Within r2SCAN with semicore states, a Ga atom (bonded to 5 O at 1.83 to 2.21 Å) in amorphous In-Ga-Zn oxide (In:Ga:Zn = 1:3:2) (defect-free, quenched sample 6) (remark: such values missed their lab check; a learned potential made the glass) is found to have a quadrupole coupling C_Q of ⁷¹Ga of 12.3 MHz.

H_i defect in amorphous Sn-Zn oxide, cation ratio Sn:Zn = 1:1 (mean over samples) was studied in HSE06 (relaxed in HSE06) + transition-state theory with r2SCAN prefactors (remark: a learned potential made the glass; the activation energy is too high, to judge by measurements on In-Ga-Zn oxides), where its activation energy of the defect's diffusivity (charge +1, 100 to 400 °C) equals 1.18 eV.

Within RPBE + defect scattering theory, a Nᵢ-V_Al pair in Al2 Sc1 [Fd3̄m] (remark: not checked against measurements) is found to have a residual resistivity in the dilute limit of 39.0 μΩ cm per at.%.

the bond scission of adsorbed HCOO that gives CO₂* and H* on iridium (100) was studied in harmonic transition-state theory on optB88-vdW//rev-vdW-DF2 (remark: the same calculation in rev-vdW-DF2 missed its lab check on barriers), where its log10 of the forward rate constant in s⁻¹ (200 °C) equals 3.6, its log10 of the forward rate constant in s⁻¹ (300 °C) equals 5.1, its log10 of the forward rate constant in s⁻¹ (400 °C) equals 6.2 and its log10 of the backward rate constant in s⁻¹ (300 °C, per site at unit coverages) equals 5.9.

Within PBEsol on r2SCAN+rVV10 geometries, a free-standing (-111) film of 6 cation layers cut from monoclinic (P21/c) Hf0.5Zr0.5O2 (Hf and Zr in alternate planes, with 2 H2O taken up on each face, doped with 2 N for O and 1 O vacancy per 44 Å² cell, dopants in the second cation layer at the face with the higher vacuum level before doping) (remark: not checked against measurements) is found to have a solution energy (taking up NH3 and giving off H2O) of 2.872 eV per N.

Within r2SCAN+rVV10, the reaction Al-O + H2S → Al-SH + H-O of one molecule with one Al-O bond in amorphous LaAlO3 (at one 1.72 Å bond picked as typical, with the attacked Al bonded to 4 O, and the leaving O to 1 Al and 2 La at angles of 127° and 127° to the bond) (remark: a learned potential made the glass; other bonds change too; the molecule falls apart with no barrier; the attacked bond doesn't fully break; includes a lasting rearrangement of the glass) is found to have a zero-point correction to the reaction energy (from the free gas and the empty glass) of 0.20 eV.

An In atom (bonded to 6 O; to 5 O without the defect; 3.32 Å from the defect) at an O vacancy holding one H (charge -1; as H on metal; the missing O was bonded to 2 In and 1 Ga; nearest metals In at 1.6 Å, In at 2.1 Å, Ga at 2.4 Å, Zn at 3.6 Å and In at 3.9 Å) in amorphous In-Ga-Zn oxide (In:Ga:Zn = 10:1:1) was studied in LAK on r2SCAN geometries (remark: such values missed their lab check, which had only other elements; a learned potential made the glass; it may ionize in a larger cell; metals trap two of the electrons, and in HSE06 such forms are almost never as stable as charge +1), where its quadrupole coupling C_Q of ¹¹⁵In equals -146 MHz.

Within PBEsol + non-self-consistent spin-orbit coupling on rescaled r2SCAN geometries, a free-standing 1.19 nm thick (111) film of Au [Fm-3m] (5 atomic layers, with 6.8 N atoms/nm² adsorbed in an ordered layer on the top face, 300 K, current along [1-21]) (remark: not checked against measurements) is found to have a ballistic conductance per width of 8.77 G₀/nm, a ballistic conductance per cross-sectional area of 0.577 ×10¹⁵ S/m², a ratio to the bulk's ballistic conductance per area of 0.653, a ratio to the bulk's conductivity (at the same constant relaxation time) of 0.416 and a ratio to the clean film's ballistic conductance (along the same crystal direction) of 0.657.

a single Pd adatom at a close-packed step on the Cu(100) surface was studied in r2SCAN+rVV10 (remark: this method missed its lab check on barriers), where its hopping barrier on the upper terrace equals 0.740 eV, its hopping barrier along the step's foot equals 0.389 eV, its barrier for descending the step by a hop, from its upper edge equals 1.221 eV, its Ehrlich-Schwoebel barrier by a hop (descent saddle less terrace saddle) equals 0.479 eV, its barrier for descending the step by exchange, from its upper edge equals 0.650 eV and its Ehrlich-Schwoebel barrier by exchange (descent saddle less terrace saddle) equals -0.092 eV.

Within PBEsol on HSE06 geometries, a S_N-Ti_Al pair in wurtzite AlN [P6₃mc] (net charge 0, S = 1 spin state, roughly trigonal (C_3v)) is found to have a net spin on all the Al atoms of 0.32 electrons, a net spin on all the N atoms of 0.27 electrons, a net spin on all the S atoms of 0.09 electrons and a net spin on all the Ti atoms of 1.32 electrons.

Ag on Zn's site next to Na on Zn's site in wurtzite ZnO [P63mc] (charge -1, spin 1/2, about Cs symmetry) was studied in PBEsol on HSE06 geometries (remark: sensitive to the k-mesh), where its net spin on all the Ag atoms equals 0.33 electrons, its net spin on all the Na atoms equals 0.00 electrons, its net spin on all the O atoms equals 0.60 electrons and its net spin on all the Zn atoms equals 0.07 electrons.

Within r2SCAN, a Zn atom (bonded to 3 O; to 4 O without the defect; 1.54 Å from the defect) at an O vacancy (charge 0; the missing O was bonded to 2 Ga and 2 Zn; nearest metals Ga at 1.5 Å, Zn at 1.5 Å, Ga at 1.9 Å, Zn at 2.9 Å and Ga at 3.5 Å) in amorphous oxide of Ga and Zn in the atomic ratio 1:2 (remark: not checked against measurements; a learned potential made the glass; with the core hole its sign may differ) is found to have an initial-state Zn 1s binding-energy shift (relative to its element's mean in the defect-free film) of 0.89 eV and an initial-state Zn 1s binding-energy shift (relative to the same atom without the defect) of 0.22 eV.